Calculated properties

Formula & Symmetry & Case & Functional & Remark & Result \\
\hline
the reaction cyclo[CH(SiI3)CHCHCHCH]* → (Cp)* + SiI3* on Si-terminated TaSi2(10-12) & - & - & r2SCAN+rVV10//rev-vdW-DF2 & the same calculation in rev-vdW-DF2 missed its lab check & transition-state energy relative to the adsorbed reactant 1.14 eV; apparent activation barrier, referenced to the gas-phase reactant -0.52 eV \\
gas-phase dissociation c-C3F6O⁺ (rearranged) → C3F5O⁺ (SMILES FC(F)(F)[C]1OC1(F)F) (rearranged) + F & - & parent molecule: hexafluoropropylene oxide & ωB97M-V//ωB97X-D3(BJ) & not checked against measurements & dissociation energy at 0 K 2.72 eV \\
(F_Se–V_Se) pair, both in one Se plane, in free-standing trigonal-prismatic (2H) monolayer WSe2 & - & - & HSE06 hybrid DFT & the same atoms are lower as another defect; the spin is unsure; such sites, shapes and spins missed their lab check & total spin magnetisation (q = -1) 2 Bohr magnetons \\
Si3N4(0001) (β phase, NH2: 6.0 nm⁻², NH: 6.0 nm⁻²) & - & Hf atom (in C6H18HfN3; bonded to 3 N, and to 2 N of the surface) of the adsorbed product of the step N-H* + HfCp(NMe2)3 → N-Hf(NMe2)3* + CpH, adsorbed at a surface density of 0.67 × 10¹⁴ per cm² & PBEsol ΔSCF on r2SCAN+rVV10 geometries & not checked against measurements; the product may have lower forms; less sure for a transition metal in a compound & Hf 4f7/2 BE shift vs. Hf bound to 3 N and 5 C in CpHf(NMe2)3 vapor -1.32 eV \\
slab model of the orthorhombic Pca21 HfO2 (111) surface (free-standing, 5 cation layers) & - & polar axis c, in-plane lattice relaxed, with areas as cut, with 1 × (OH⁻ added on the positive face and H⁺ added on the negative face) per 45 Å² cell & one-shot HSE06 on r2SCAN+rVV10 orbitals and geometries & not checked against measurements & surface energy (mean of both faces, relative to the crystal and free H2O at 0 K) 0.92 J/m^2; formation energy relative to monoclinic P21/c bulk and gas-phase H2O at 0 K 329.5 meV per cation; energy of the uncleaved crystal above the bulk monoclinic phase (space group P21/c) 71.9 meV per cation; reaction energy relative to the bare film per pair of charges added to the surfaces, with uptake of H2O (negative if favorable) -2.296 eV \\
aqueous species Cr(C6H4O2)(H2O)4⁺ & - & octahedral, quartet, ligand bound by 2 phenolic O; ligand, in any protonation state: catecholate & ωB97M-V/SMD//B3LYP-D4 with no outer waters & - & HOMO eigenvalue -7.617 eV; E_LUMO (possibly a diffuse state) 0.444 eV; solvation free energy (continuum model) -393.7 kJ mol⁻¹; μ (center-of-mass origin) 18.82 D \\
alpha-aluminum trifluoride & - & tungsten at an interstitial site (W_i) & DD-RSH-CAM & this charge state isn't settled & r_min(W–F), charge state q = -1 2.02 Å; r_min(W–F), charge state q = -2 1.95 Å; r_min(W–F), charge state q = -3 2.00 Å; r_min(W–F), charge state q = -4 2.14 Å \\
quartz (silicon dioxide) & P3221 & boron-on-silicon substitution adjacent to a fluorine-on-oxygen substitution (BSi–FO), ground-state configuration in each charge state & HSE06 hybrid DFT & not checked against measurements & change in defect formation energy at -1.5% volumetric strain under hydrostatic deformation, charge state 0 -19 meV; change in defect formation energy at +1.5% volumetric strain under hydrostatic deformation, charge state 0 18 meV; formation energy at -2% (001) biaxial strain relative to the unstrained crystal, q = 0 -63 meV; formation energy at +2% (001) biaxial strain relative to the unstrained crystal, q = 0 43 meV; ΔE_form (-1% strain, uniaxial stress ∥ [100], q = 0, most stable orientation) -41 meV; ΔE_form (+1% strain, uniaxial stress ∥ [100], q = 0, most stable orientation) -10 meV \\
the gas-phase dissociative electron attachment e⁻ + Se(SiMe3)2 → Se(SiMe3) + SiMe3⁻ & - & - & ωB97M-V//ωB97X-D3(BJ) & not checked against measurements & thermodynamic energy threshold E_thr at 0 K 2.67 eV \\
gas-phase dissociative electron attachment e⁻ + EtCHO → C2H5 + HCO⁻ & - & parent molecule: propanal & B2GP-PLYP-D3(BJ)//ωB97X-D3(BJ) & not checked against measurements & thermodynamic energy threshold E_thr at 0 K 3.23 eV \\
amorphous Ga-Zn oxide (Ga:Zn = 1:2) & - & Zn atom (neighbours O at 1.93, 2.07, 2.10 and 2.20 Å; nearest metal Ga at 2.86 Å; 1.91 Å from the defect) at an O vacancy (charge +1; the missing O was bonded to 2 Ga and 1 Zn; nearest metals Ga at 1.7 Å, Zn at 1.9 Å, Zn at 2.5 Å, Ga at 3.2 Å and Zn at 3.6 Å) & HSE06 on r2SCAN geometries & not checked against measurements; a learned potential made the glass; the isotropic part lacks core polarization; this form is never the stable one in HSE06 & ⁶⁷Zn Fermi contact coupling constant 101 MHz; ⁶⁷Zn hyperfine coupling Axx (smallest-magnitude principal value) 92.0 MHz; principal ⁶⁷Zn hyperfine coupling constant of intermediate magnitude 96.0 MHz; principal ⁶⁷Zn HFCC (largest in magnitude) 115 MHz \\
isolated Cl adatom on an unsupported GaSe monolayer & - & - & r2SCAN+rVV10 & such values missed their lab check & transition level ε(+/0) measured from the VBM 1.11 eV; transition level ε(+/0) measured down from the CBM 1.48 eV; position of the +1/0 defect transition level relative to E_vac -4.98 eV; transition level ε(0/-) measured from the VBM 1.39 eV; transition level ε(0/-) measured down from the CBM 1.20 eV; position of the 0/-1 defect transition level relative to E_vac -4.69 eV \\
Zr(NMe2)4 adsorbed on bare Mo(110) & - & molecular adsorption, coverage 0.89 nm⁻² & r2SCAN+rVV10 & - & shortest N-Mo bond length between adsorbate and surface 2.27 Å; largest change in Zr–N bond distance upon adsorption 0.158 Å; largest change in C–N bond distance upon adsorption 0.026 Å; largest change in C–H bond distance upon adsorption 0.026 Å \\
Cl-for-O substitution in amorphous In-Zn oxide with 1 In to every 1 Zn & - & at an O site originally bonded to Zn at 1.96 Å, In at 2.09 Å, In at 2.14 Å, Zn at 2.22 Å, Fermi level at the conduction band minimum, against ½Cl2 and ½O2 & HSE06 hybrid DFT & a learned potential made the glass; not checked against measurements; one site in one model & formation energy at charge +1 0.91 eV \\
anatase TiO2 supercell of 12 formula units with 2 Ti replaced by B and 1 O vacancy & - & stress-free, lowest-energy arrangement identified & DFT (PBEsol) & the same calculation in r2SCAN+rVV10 missed its lab check; the rutile cell is partly reconstructed; the rutile cell can't hold a distortion that may lower it; these methods wrongly put other TiO2 phases below rutile & total energy with respect to the rutile phase -21.4 meV per formula unit \\
bare Rh(111) & - & O atom (bonded to C and Si, and to Rh of the surface; one of 3 alike) of intact adsorbed Si(OEt)4, coverage 1.01 per nm² & PBEsol ΔSCF on r2SCAN+rVV10 geometries & not checked against measurements; the hole is probably overscreened in this small cell & core-level O 1s binding-energy shift (relative to O bonded to C and Si in gaseous Si(OEt)4, after adding the adsorbate-free surface's work function) 0.41 eV \\
cleavage of the Si–O bond by aqueous NH2O⁻ in the Si(OSiH3)2(OH)-OSiH3 cluster model of SiO2 & - & 3 extra explicit H2O, [etchant] = 1 M, associative pathway & ωB97M-V/C-PCM//B3LYP-D4 & this method missed its lab check; the change with temperature is unreliable; B3LYP-D4 and ωB97M-V disagree, so the saddle may be misplaced; a lower path may exist & per-bond log10 TST rate (rate in s⁻¹) for 1 M etchant at T = 80 °C 2.0 \\
two-atom system of uncharged Zn and Sr in free space & - & lowest state found, impact parameter b = 0, vs. Ecm & scalar-relativistic CCSD(T) & not checked against measurements; less sure, as one determinant describes the pair poorly & turning-point distance for a collision energy of 10 eV 1.740 Å; turning-point distance for a collision energy of 30 eV 1.373 Å \\
RuAl & Pm-3m & interstitial P, most stable site, P next to 2 Al and 4 Ru & r2SCAN meta-GGA & - & closest P-Al contact 2.15 Å; closest P-Ru contact 2.16 Å; shortest distance from P to any Al site of the undistorted host lattice 1.49 Å \\
first transition state in the aqueous cleavage of the Si-C bond of Si(OSiH3)3-CH3 (a cluster model of a low-k organosilicate) by HF with H3O⁺ & - & 3 further explicit waters, etchant at 1 mol/L, its parts already together, associative path; at this point: Si-F forms and H transfer & ωB97M-V/SMD//B3LYP-D4 & - & Wiberg bond order between the central Si and the leaving C 0.81; IAO atomic charge at the Si centre 1.79 e; intrinsic atomic orbital (IAO) charge of the departing carbon -0.91 e; bond order (Wiberg) of the nascent Si–F bond 0.23 \\
P21/c HfO2 with 6.25% of the cations replaced by Te & - & zero stress, one Hf30Te2O64 special quasirandom structure (SQS) & r2SCAN meta-GGA & not checked against measurements & direction-averaged optical permittivity 4.66 \\
a-InGaZnO4 at a low density of 5.24 g/cm³ & - & O atom (bonded to 1 In and 2 Zn; 3.76 Å from the defect) at an O vacancy (charge +2; the missing O was bonded to 1 In, 1 Ga and 1 Zn; nearest metals In at 2.6 Å, Zn at 2.9 Å and Zn at 3.4 Å) & r2SCAN meta-GGA & such values missed their lab check; a learned potential made the glass; includes a lasting rearrangement of the glass & electric quadrupole coupling constant C_Q of the O-17 nucleus 5.46 MHz; quadrupolar asymmetry parameter ηQ 0.55 \\
otherwise bare Ge(001)-(2×1) & - & reaction Cl* + H* → HCl(g) (recombinative desorption) at neighbouring atoms of two dimers in one row (Ge-Cl and Ge-H), 2.56 nm² surface cell & rev-vdW-DF2//r2SCAN+rVV10 & r2SCAN+rVV10 missed its lab check on barriers & forward reaction barrier, Ea,fwd 1.16 eV; reverse barrier from the adsorbed products 0.03 eV; effective energy barrier including the desorption step (largest climb from any state to any later state) 1.45 eV \\
gas-phase oxidative addition WCp2 + SiH2Cl2 → WH(SiHCl2)Cp2 & - & - & r2SCAN-D4//ωB97X-D3(BJ) & the same calculation in ωB97M-V missed its lab check on transition metals' reaction enthalpies; strong spin-orbit coupling is left out & enthalpy of reaction at 298 K -221.4 kJ mol⁻¹ \\